Calculated properties

Hf4VS8Se2 (space group Cm), sheet, 1 layer
functional: r2SCAN+D3(BJ)
average distance from each atom to its closest neighbor: 2.494 Å
vertical distance between the top and bottom atoms: 3.230 Å
unit-cell edge length a: 3.628 Å
b: 31.04 Å

Sn2GeSe3 (space group P3m1)
functional: r²SCAN
volume per atom: 26.5 Å3/atom

InAl4P4As (space group R3m, no. 160)
functional: HISS
calculated lowest direct band-gap energy E_dir: 3.238 eV

YPtAg (space group Cmcm, no. 63), (010)-oriented surface, film thickness 9.5 Å
functional: r²SCAN
average distance from each atom to its closest neighbor: 2.781 Å
film thickness t from the outermost nuclear positions: 7.909 Å
separation of the closest pair of atoms: 2.734 Å

Lu2ZrO5 (space group Cmcm, no. 63), (001)-oriented surface, film thickness 16.1 Å
functional: HSE06
VBM depth below vacuum: 5.50 eV

Co2Cu2Ni (space group C2/m, no. 12)
functional: MS-PBEl
remark: doubtful: it includes the strain energy of another functional's geometry
E_mix (ref. Co4Ni and Cu4Ni, both I4/m): 89.02 meV/atom

rock salt ZrN, vanadium incorporated on the zirconium sublattice, 12.5% V doping
functional: r²SCAN
mean density of states in a window of roughly ±0.4 eV centred on EF: 0.280 states/eV per atom
electron spin polarization in an energy window around EF: -9.86 %
net μ_spin per cell: 1.711 Bohr magnetons
maximum atom-resolved spin moment: 2.019 Bohr magnetons

Ba2SrAg2 (space group P4/mbm, no. 127), neutral Ba(Sr), supercell of 30 atoms
functional: BEEF-vdW
mean density of states in a window of roughly ±0.4 eV centred on EF: 0.809 states/eV per atom

TlNbOBr4 (space group C2, no. 5), two-dimensional structure, thickness of 2 layers
functional: rVV10
E_vac − E_CBM: 5.60 eV

LaPdAs (space group Cmcm)
functional: optB86b-vdW
remark: doubtful: the average over energy may be far from the value at the Fermi level itself, and can even change the other way
mean density of states in a window of roughly ±0.4 eV centred on EF: 0.484 states/eV per atom

HgZn2SSe2 (space group I-4m2, no. 119), (100)-oriented surface, film thickness 4.0 Å
functional: HSE06
calculated lowest direct band-gap energy E_dir: 2.531 eV

PdTe, (11-20)-oriented slab, t ≈ 10 Å, outermost Pd atoms replaced with Ni
functional: LDA
work function: 4.61 eV